Simulation summary

r²SCAN run on (110) tetragonal Au2InRh surface (No. 123) finished: surface energy = 1.27 J/m2
r²SCAN run on GdFeAl4 (P21/m), (010) surface finished: surface energy = 1.56 J/m2
r2SCAN+rVV10 run on (110) orthorhombic HgSTe2Zn2 surface (No. 36) finished: surface energy = 0.34 J/m2
r²SCAN run on (100) orthorhombic AuPd2Ti2 surface (No. 63) finished: surface energy = 2.06 J/m2
r²SCAN run on (100) tetragonal FeIrO4 surface (No. 109) finished: surface energy = 1.20 J/m2
r²SCAN run on (001) monoclinic AlB2BiO6 surface (No. 5) finished: surface energy = 0.93 J/m2
r2SCAN+rVV10 run on (130) orthorhombic As2BaMgSr surface (No. 36) finished: surface energy = 0.77 J/m2
r2SCAN+rVV10 run on (010) orthorhombic CsNa3P4O12·4H2O surface (No. 44) finished: surface energy = 0.31 J/m2
r²SCAN run on (011) orthorhombic Ru5Si3Zr2 surface (No. 36) finished: surface energy = 2.45 J/m2
r²SCAN run on (110) orthorhombic B4O7Sr surface (No. 31) finished: surface energy = 1.09 J/m2
r²SCAN run on (021) orthorhombic Al4CoGd surface (No. 63) finished: surface energy = 1.59 J/m2
r²SCAN run on (041) orthorhombic CaIrSn2 surface (No. 63) finished: surface energy = 0.87 J/m2
r²SCAN run on (001) tetragonal BiIn2Pt9 surface (No. 123) finished: surface energy = 1.16 J/m2
r2SCAN+rVV10 run on (110) fluorite-type F2Ra surface finished: surface energy = 0.51 J/m2
r²SCAN run on Cd2Si2SbP3 (C2), (11-1) surface finished: surface energy = 0.66 J/m2
r²SCAN run on (332) tetragonal BCr2 surface (No. 140), spin-unpolarized finished: surface energy = 3.84 J/m2
r2SCAN+D4 run on (100) cubic Au2Bi surface (No. 227) (remark: perhaps lowered by a distortion) finished: surface energy = 0.97 J/m2
r²SCAN run on (111) cubic GeSi7 surface (No. 215) (remark: may be polar) finished: surface energy = 1.62 J/m2
r²SCAN run on (11-2) monoclinic N3W2 surface (No. 8) finished: surface energy = 2.31 J/m2
r²SCAN run on (111) monoclinic MgO6Sr2Te surface (No. 12) finished: surface energy = 1.36 J/m2
r²SCAN run on (100) monoclinic AsNiZr2 surface (No. 11), spin-unpolarized finished: surface energy = 1.78 J/m2
r2SCAN+rVV10 run on (102) monoclinic Br2GeI2 surface (No. 15) finished: surface energy = 0.11 J/m2
r²SCAN run on (100) orthorhombic O8W3 surface (No. 65) finished: surface energy = 0.63 J/m2
r2SCAN+rVV10 run on (0001) rhombohedral I6KLi2Y surface (No. 146) finished: surface energy = 0.12 J/m2